First-principles data

Al₄Fe₅V (P4/mmm) by r2SCAN -> rigidity modulus 96.2 GPa, E-modulus 240 GPa, transverse contraction ratio 0.25, D_calc 5.88 g/cm^3, K 158 GPa, elastic anisotropy index Aᵁ 0.40